DFT results

With RPA@PBEsol, we obtain for TiN in Pm-3m (remark: doubtful: it includes the strain energy of another functional's geometry) a total energy with respect to the WC structure type of 729.9 meV per atom.